Q: What does WC give for 4H-silicon carbide (started as P63mc) (remark: doubtful: it includes the strain energy of another functional's geometry)?
A: The structural energy difference relative to the P3m1 form is -0.85 meV per atom.